Calculated properties

tetragonal Sr₂CoWO₆ (strontium cobalt tungstate) (I4/m, No. 87), (100) face, d_slab = 5.5 Å / HSE06 (remark: not the ground state; doubtful: this k-mesh is coarse for a metal) / CBM depth below vacuum 2.38 eV